DFT results

At the r2SCAN+rVV10 level, NiSnSb2S6 (space group P-1) shows a density of 4.51 g/cm³, an energy above competing phases of 44 meV/atom and a cohesive energy of 3.62 eV/atom.
According to r²SCAN, LaV3Sb4 (space group Cm) has a density of 7.28 g/cm³, an energy above competing phases of 88 meV/atom, a cohesive energy of 4.02 eV/atom and a states at Fermi level of 0.47 per eV per atom.